DFT results

polar orthorhombic (Pca21) HfO2 with Y on 6.25% of the cation sites and compensating vacancies on 1.56% of the O sites, (111) film at 0% biaxial strain, one quasi-random Hf30Y2O63 cell, uniform polarization reversal with the polar and spacer layers swapping roles by HSE06 on r2SCAN+rVV10 geometries (remark: not checked against measurements) => switching barrier 61.5 meV per formula unit
niobium phosphide (I41md), NbAs-type structure, in tension along [001], other stresses relaxed by r²SCAN => true tensile stress (at 15% tensile strain) 24.7 GPa, true tensile stress (at 17.5% tensile strain) 27.6 GPa, true tensile stress (at 20% tensile strain) 30.2 GPa, true tensile stress (at 22.5% tensile strain) 32.4 GPa, true tensile stress (at 25% tensile strain) 34.2 GPa, true tensile stress (at 27.5% tensile strain) 35.5 GPa
V_O near the SiO2/relaxed Si0.5Ge0.5(001) interface, 0.0 Å into the amorphous SiO2 from interface 1, at a site bonded to 2 Si by HSE (remark: one site in one model; one charge is only metastable; this method missed its lab check) => transition level above valence band of amorphous SiO2 (0/-2) 6.56 eV, transition level below conduction band of amorphous SiO2 (0/-2) 0.92 eV, transition level above valence band of Si0.5Ge0.5 (-1/-2) 1.18 eV, transition level below conduction band of Si0.5Ge0.5 (-1/-2) -0.25 eV, transition level above valence band of amorphous SiO2 (-1/-2) 5.46 eV, transition level below conduction band of amorphous SiO2 (-1/-2) 2.02 eV
adsorbate-free β-Si3N4(0001), surface Si atom (bonded to 3 N, and to O of the adsorbate; 0.3 Å below the adsorbate-free surface's top heavy atom; Si-N 1.70 to 1.77 Å, Si-adsorbate O 1.69 Å) beside intact adsorbed CoCp(CO)2, coverage 0.67 per nm² by r2SCAN ΔSCF on r2SCAN+rVV10 geometries (remark: its lab check passed, but had no case like this; the surface is metastable, as it has a lower form) => core-level Si 2p3/2 binding energy (from the vacuum level of the adsorbate-free surface, calibrated to one measured line) 107.96 eV, core-level Si 2p3/2 binding-energy shift (relative to the substrate's own line) 1.15 eV, initial-state part of the Si 2p3/2 shift (relative to the substrate's own line) 1.16 eV, final-state (screening) part of the Si 2p3/2 shift (relative to the substrate's own line) -0.01 eV